Calculated properties

- La2Pd2Cu (C2/m): PET-MAD-S 1.6 (machine-learned potential) softest optical mode frequency at q = 0 (negative if unstable) 26.30 cm^-1